Simulation summary

Ge$_2$Si (space group P3m1) | GGA-PBE | calculated smallest direct gap 0.422 eV
InGaAl2P4 (space group Pm), [001], [100] shear strain component = +6.75% | GW (G0W0 from PBEsol) | calculated band gap 1.94 eV
Pb2FeTaO6 (space group Fm-3m), spins ferromagnetic | revTPSS (remark: doubtful: it includes the strain energy of another functional's geometry) | formation energy -1.75 eV per atom
BaV$_3$O$_8$ (space group P2$_1$/m) | PBE+U | net magnetic moment 0.08 μB per atom
Zn2PH (space group P-6m2) | SevenNet-l3i5 (machine-learned potential) | lowest optical phonon at the zone centre (negative if imaginary) -862.6 cm⁻¹
HfZr$_4$N$_5$ (space group Immm) | GGA-PBEsol | volume 11.7 Å³ per atom
KNaFe$_2$F$_7$ (space group Imm2) | r²SCAN | net magnetic moment 0.06 μB per atom
Ni$_4$AgCuBi$_2$ (space group Pm) | PET-OMat-S (machine-learned potential) (remark: doubtful: it relaxed to a cell whose proportions differ from the given one's by over 8%) | lowest optical phonon at the zone centre (negative if imaginary) 48.21 cm⁻¹
SrMgCl$_4$ (space group R-3m) | LDA (VWN) (remark: doubtful) | hole mass (harmonic mean over directions) 1.480 m_e
Cd3GaN (space group Pm-3m) | AM05 | volume 19.0 Å³ per atom
CuAgB$_2$H$_8$ (space group P3m1) | GW (G0W0 from PBE) | calculated band gap 3.75 eV
ScNbH$_2$ (space group Pmmm), +2.4% uniaxial strain parallel to [100] | MACE-MPA-0 (machine-learned potential) | volume 11.7 Å³ per atom
BaSrAl$_8$ (space group Cmmm) | SevenNet-0 (machine-learned potential) | shear modulus (Hill average) 14.05 GPa | Young's modulus (Hill average) 38.34 GPa | Poisson's ratio (Hill average) 0.364 | longitudinal speed of sound in a polycrystal 4.558 km/s | transverse speed of sound in a polycrystal 2.107 km/s | elastic Debye temperature 248.0 K
BaCaPd$_4$Bi$_4$ (space group I4/mmm) | r²SCAN | density of states within about 0.2 eV of the Fermi level 0.447 states/eV per atom
CdF2 (space group Fm-3m), on the lattice of HgF2 | GGA-PBE | shear modulus (Hill average) 14.30 GPa | Young's modulus (Hill average) 39.75 GPa | elastic constant C11 124.5 GPa | elastic constant C12 27.81 GPa | elastic constant C44 4.25 GPa [experimental value: unstrained CdF2 (Fm-3m): shear modulus = 33 GPa; unstrained CdF2 (cubic, Fm-3m): C11 = 184 GPa; unstrained CdF2 (fluorite, Fm-3m): C12 = 68 GPa (single crystal, 300 K, ultrasonic), C44 = 21.7 GPa (single crystal, 300 K, ultrasonic)]
In$_4$TeSe$_2$S (space group Fmm2) | LDA | formation energy -0.37 eV per atom
GaAl$_3$As$_3$Sb (space group Imm2) | PET-OMat-S (machine-learned potential) | formation energy -0.34 eV per atom
TiH2 (space group I4/mmm), on the lattice of ZrH2 | GGA-PBEsol | bulk modulus 46 GPa [experimental value: unstrained TiH2 (phase not stated): bulk modulus = 142 GPa]
Mo$_3$NbN$_4$ (space group Pm-3m) | GGA-PBE | elastic constant C11 588.5 GPa | elastic constant C12 192.9 GPa | elastic constant C44 -2.90 GPa
TaAsCl (space group P6$_3$mc) | LDA (remark: doubtful: it includes the strain energy of another functional's geometry) | energy relative to the P-6m2 order with 33% unlike pairs -50.24 meV/atom
TiSn$_3$S$_8$ (space group R-3m), +2.25% (0001) biaxial strain | HSE | calculated smallest direct gap 1.327 eV
HfZrO$_4$ (hafnium zirconate) (space group R-3m) | r²SCAN | formation energy -3.80 eV per atom
MnP-type nickel monosilicide (space group Pnma), +1.2% uniaxial strain parallel to [001] | PW91 | density of states within about 0.2 eV of the Fermi level 0.303 states/eV per atom | energy relative to the unstrained cell 0.679 meV/atom | uniaxial stress, positive in tension 1.308 GPa
InGaAlSb$_3$ (space group Imm2), -0.5% uniaxial strain parallel to [001] | HSE06@PBE | calculated band gap 0.87 eV